DFT results

Q: What does r2SCAN meta-GGA give for CoNi2Cu2 (P-3m1)?
A: The density of states within about 0.2 eV of the Fermi level is 0.776 states/eV per atom, the spin polarisation near the Fermi level is -62.23 % and the largest spin moment on one atom is 1.972 μB.

Task: estimate the r2SCAN meta-GGA result for Cl$_\text{Se}$ (next to 3 Pd) in Pd$_2$PtSe$_2$Te$_4$ (Cm) (1/6 substitution).
Answer: substitution energy -0.44 eV

Q: What does SG4 give for Al$_3$Sc$_5$ (C2/m)?
A: The density of states within about 0.4 eV of the Fermi level is 1.058 states/eV per atom.

Task: estimate the WC result for Cd$_3$MgSeTe$_5$Zn$_2$ (Cm) (remark: doubtful: it includes the strain energy of another functional's geometry).
Answer: energy of mixing from MgCd3Zn2Se6 and MgCd3Zn2Te6 in the Cm structure 19.11 meV/atom

Q: What does r2SCAN meta-GGA give for neutral Sn$_\text{i}$ in CaIrSn$_3$ (I4mm) (25-atom supercell, referenced to the pure elements)?
A: The formation energy is 1.17 eV.

Task: estimate the MS-PBEl result for Pb$_\text{Pd}$ in CuFePdPt (I$\bar{4}$m2) (1/8 substitution) (remark: doubtful: it includes the strain energy of another functional's geometry).
Answer: substitution energy 1.71 eV

Q: What does DFT (PBEsol) give for Sb$_\text{Ge}$ (next to 1 S and 2 Se) in Ge$_7$S$_3$SeTe$_3$ (P1) (1/14 substitution)?
A: The lattice constant a is 3.934 Å, the lattice constant b is 4.265 Å, the lattice constant c is 19.66 Å, the mean distance from the doped site to its 3 nearest neighbours is 2.820 Å and the change in volume per atom is 1.091 %.

Q: What does DFT-LDA give for BiGaIn$_6$ (P4/mmm)?
A: The density of states within about 0.4 eV of the Fermi level is 0.462 states/eV per atom.